- ScNi2Si2 (I4/mmm): r2SCAN density 5.29 g/cm³, cohesive energy 5.34 eV/atom, states at Fermi level 0.676 per eV per atom
- monoclinic Sr(H2PO2)2 (C2/c): derived from diffusion Monte Carlo on cohesion (with LDA's fixed nodes) and from the RPA on formation and cohesion (on r2SCAN's orbitals) shortfall of the RPA's cohesive energy 0.21 eV per atom
- rhombohedral calcium niobium fluoride (CaNbF6) (R-3m), temperature: 800: PET-OMat difference between the largest and the smallest expansion along the cell's axes, from 300 K to 800 K, in dynamics under a universal potential 0.0 10⁻⁶/K
- orthorhombic calcium aluminum chromium oxide (Ca2AlCrO5) (Ima2), (411) facet: r2SCAN (remark: may be polar) surface energy 1.75 J/m²
- (100)-oriented tetragonal intermetallic IrAu8 surface (I4/mmm): r2SCAN surface energy 1.15 J/m²
- orthorhombic magnesium boride (MgB4) (Pnma): r2SCAN shear modulus 120 GPa, Young's modulus 289 GPa
- O3-NaCoO2 (R-3m), no spin: r2SCAN+U bulk modulus 159 GPa
- (331)-oriented cubic intermetallic HfWTc2 surface (Fm-3m): r2SCAN work function 4.09 eV
- triclinic Sr3Sb2O6 (P-1): HSE06 calculated band gap 3.68 eV
- spinel ZnIn2O4 (Fd-3m): a learned potential, quasi-harmonic to first order, on a structure that the potential relaxed and DFT didn't mean linear thermal expansion at 300 K by a learned potential 5.8 10⁻⁶/K, mean linear thermal expansion from 300 to 1000 K by a learned potential 7.1 10⁻⁶/K, mean Grüneisen parameter at 300 K by a learned potential 1.07, thermal pressure coefficient at 300 K by a learned potential 2.79 MPa/K, thermal expansion along a at 300 K by a learned potential 5.8 10⁻⁶/K, thermal expansion along b at 300 K by a learned potential 5.8 10⁻⁶/K
- tetragonal lithium copper oxide (Li3CuO3) (P42/mnm), no spin: r2SCAN+U shear modulus 37.5 GPa, Young's modulus 98.3 GPa
- cubic cobalt aluminum germanide (Co2AlGe) (Fm-3m), (110) facet: r2SCAN surface energy 1.59 J/m²